Calculated properties

1. chlorine incorporated in place of oxygen in a low-density amorphous InGaZnO4 network (mass density 5.53 g/cm³), O position, pre-defect bond distances (Å): 1.86 (Ga), 1.94 (Zn), 2.32 (In), 2.40 (In), E_C − E_F = 0, ref. ½Cl2 and ½O2: r2SCAN (remark: a learned potential made the glass; not checked against measurements; one site in one model; a lower form of another sort isn't counted) defect formation energy, q = +1 1.71 eV